{"compound": "Ga1 In5 Se6", "system": "two-dimensional structure, biaxial in-plane strain ε = +0.75%", "method": "DFT-r2SCAN", "nearest-neighbor distance averaged over all atoms [Å]": 2.608, "vertical distance between the top and bottom atoms [Å]": 5.379, "minimum first-shell distance around Se [Å]": 2.472, "largest Se–ligand distance in the first coordination shell [Å]": 2.679}
{"compound": "Ge1 Si3 Ta1 Ti3", "space_group": "Pm, #6", "method": "rSCAN", "density of states N(E) averaged over approximately EF ± 0.2 eV [states/eV per atom]": 0.544}
{"compound": "Co2 Cu1 In1 O4", "space_group": "C2/m, #12", "system": "(001)-plane biaxial strain: +1%", "method": "PET-OMat-S (machine-learned potential)", "V/N [Å³/atom]": 11.1}
{"compound": "Mo2 Nb1 S8 W1", "space_group": "P3m1, #156", "system": "(0001)-plane biaxial strain: +2%", "method": "PBE+D3(BJ)", "E_strained − E_unstrained [meV per atom]": 11.05, "mean in-plane stress (negative in compression) [GPa]": 5.122}
{"compound": "As1 Mn1 Sb1 V1", "space_group": "P3m1, #156", "system": "at 6 GPa", "method": "DFT-PBE", "magnetization M [Bohr magnetons per atom]": 0.78}
{"compound": "Ca4 Hf1 N4", "space_group": "P-1, #2", "method": "DFT-r2SCAN", "unit-cell edge length a [Å]": 6.105, "lattice parameter b [Å]": 6.109, "c-axis lattice parameter [Å]": 9.268, "density [g cm⁻³]": 4.323, "nearest-neighbor distance averaged over all atoms [Å]": 2.225, "minimum first-shell distance around N [Å]": 2.044}
{"compound": "Al1 B3 P4", "space_group": "Imm2, #44", "system": "at 2 GPa", "method": "PBE+D3(BJ)", "remark": "doubtful", "density of states N(E) averaged over approximately EF ± 0.2 eV [states/eV per atom]": 0.093}
{"compound": "ZnPbS2", "space_group": "P4mm", "system": "at 2 GPa", "method": "rev-vdW-DF2", "V/N [Å³/atom]": 21.6}